Calculated properties

With r2SCAN on HSE06 geometries, we obtain for interstitial H in α-quartz GeO2 in P3121 (charge 0, spin 1/2, about C1 symmetry) (remark: this charge is never the stable one) a total spin population on the Ge atoms of 0.50 electrons, a total spin population on the H atoms of 0.02 electrons and a total spin population on the O atoms of 0.48 electrons.

Calculations on N_Si in zinc-blende Si0.5Ge0.5 (chemically ordered alloy, defect charge 0, total spin 1/2, approximate point group Td) with r2SCAN on HSE06 geometries yield a total spin population on the Ge atoms of 0.57 electrons, a total spin population on the N atoms of 0.09 electrons and a total spin population on the Si atoms of 0.34 electrons.

Calculations on Ge on Si's site next to O on N's site in beta-Si3N4 in P63/m (charge 0, spin 1/2, on the N site with 3 Si at a mean 1.73 Å, about Cs symmetry) with HSE (remark: this charge is never the stable one) yield a total spin population on the Ge atoms of 0.53 electrons, a total spin population on the N atoms of 0.44 electrons, a total spin population on the O atoms of 0.00 electrons and a total spin population on the Si atoms of 0.03 electrons.